First-principles data

formula & symmetry & case & functional & remark & result \\
\hline
HoRu2SiC & Cmcm & - & DFT (r2SCAN) & - & V/N 14.8 A^3/atom \\
HfOS & P2$_1$3, cubic & point defect V$_{\mathrm{Hf}}$, in the growth that favours it most & r2SCAN with HSE06 band edges & further charges may be stable & formation energy at the VBM for charge state +2 2.39 eV; formation energy at the VBM for charge state 0 5.38 eV; formation energy at the VBM for charge state -2 9.07 eV; formation energy at the VBM for charge state -3 10.06 eV; formation energy at the VBM for charge state -4 12.00 eV \\
Pt$_5$Ba & P6/mmm, hexagonal & Pt vacancy migration, path: the easiest & r2SCAN on a learned potential's paths & - & migration barrier 1.79 eV \\
C$_{16}$H$_{20}$Cl$_2$FeMnN$_6$O$_2$ & P$\bar{1}$, triclinic & (01$\bar{2}$) face, outermost layer HN, subsurface half a layer of H, CH and C$_3$H, from the bulk band edges & r2SCAN+rVV10 & - & valence band maximum below the vacuum level 5.44 eV \\